| crystal | symmetry | theory | atomic volume [Å³ per atom] |
|---|---|---|---|
| intermetallic Sr₂MgPt₄In₃ | P4̄m2 | r2SCAN | 23.1 |